rev-vdW-DF2 predicts that the surface reaction CH$_3$OH(ads) → CH$_3$(ads) + OH(ads) on CO-covered Mo(321) (9.0 CO per nm²) (1.11 nm² of surface per periodic cell) (remark: the layer has a lower arrangement that the search missed; the search may have missed a lower arrangement of the layer; the barrier may be too low, as DFT didn't follow the whole path) has a C-O distance in the transition state (breaking bond) of 2.18 Å, a magnitude of the transition state's imaginary frequency (rigid slab) of 371 cm-1, a net Bader charge on the adsorbate in the transition state of -0.21 e and a zero-point correction to the forward barrier of -0.15 eV.

rev-vdW-DF2 gives the reaction CH3OH* → CH3* + OH* on Ru(10-15) precovered with 1.2 dmpd per nm² (1.69 nm² cell, dmpd: 2,4-dimethylpentadienyl) a C-O distance in the transition state (breaking bond) of 2.08 Å, a magnitude of the transition state's imaginary frequency (rigid slab) of 518 cm-1, a net Bader charge on the adsorbate in the transition state of -0.29 e and a zero-point correction to the forward barrier of -0.15 eV.

rev-vdW-DF2 predicts that the reaction HCOOH* → HCO* + OH* on Ir(100) has a C-O distance in the transition state (breaking bond) of 1.87 Å, a magnitude of the transition state's imaginary frequency (rigid slab) of 272 cm-1, a net Bader charge on the adsorbate in the transition state of -0.53 e and a zero-point correction to the forward barrier of -0.04 eV.

rev-vdW-DF2 predicts that the reaction CHCCHCCHO* → CHCCHCCH* + O* on Rh(100) has a C-O distance in the transition state (breaking bond) of 2.07 Å, a magnitude of the transition state's imaginary frequency (rigid slab) of 345 cm-1, a net Bader charge on the adsorbate in the transition state of -1.12 e and a zero-point correction to the forward barrier of -0.07 eV.

rev-vdW-DF2 gives the reaction CO* → C* + O* on Al/Co-terminated CoAl(110) precovered with 6.6 O per nm² (0.91 nm² cell) a C-O distance in the transition state (breaking bond) of 1.74 Å, a magnitude of the transition state's imaginary frequency (rigid slab) of 409 cm-1, a net Bader charge on the adsorbate in the transition state of -1.99 e and a zero-point correction to the forward barrier of -0.07 eV.